At the r2SCAN meta-GGA level, Ba2CdRuO6 (C2/m) shows a mean atomic volume of 14 Å3/atom.
According to r2SCAN+rVV10, Cs3TiBr7 (P4/mbm) has a mean atomic volume of 37 Å3/atom.
At the r2SCAN meta-GGA level, RuIn2 (P4/mmm) shows a mean atomic volume of 21 Å3/atom.
At the r2SCAN+rVV10 level, RbAgPb2Br6 (R3) shows a mean atomic volume of 35 Å3/atom.
At the r2SCAN meta-GGA level, BaSiO3 (C2/c) shows a mean atomic volume of 17 Å3/atom.
At the r2SCAN meta-GGA level, Hf6TiIn (P4/mmm) shows a mean atomic volume of 21 Å3/atom.
At the r2SCAN+rVV10 level, RbPbTmCl6 (P312) shows a mean atomic volume of 33 Å3/atom.
According to r2SCAN+rVV10, C7H7Ag2BrO8S (P-1) has a mean atomic volume of 11 Å3/atom.
At the r2SCAN+rVV10 level, C14H13O5P (P-1) shows a mean atomic volume of 10 Å3/atom.
At the r2SCAN meta-GGA level, LaCo2Al9 (P6/mmm) shows a mean atomic volume of 17 Å3/atom.
At the r2SCAN meta-GGA level, ErCd2 (P6/mmm) shows a mean atomic volume of 24 Å3/atom.
According to r2SCAN meta-GGA, Na3Mg2NpS6 (C2/m) has a mean atomic volume of 21 Å3/atom.
At the r2SCAN+U+rVV10 level, KTi2Cl6 (C2/m) shows a mean atomic volume of 27 Å3/atom.
At the r2SCAN meta-GGA level, Co5Ge7 (I4mm) shows a mean atomic volume of 14 Å3/atom.
At the r2SCAN+rVV10 level, Ca2In2S5 (P-3m1) shows a mean atomic volume of 25 Å3/atom.
At the r2SCAN meta-GGA level, LaPdAu4 (F-43m) shows a mean atomic volume of 20 Å3/atom.